Calculated properties

Compound & Space group & Method & Energy of formation [eV per atom] \\
\hline
Zn2Hg2SSe3 & No. 160 & DFT (r2SCAN) & -0.53 \\
C16H12S2 & P21 & rVV10 & -0.09 \\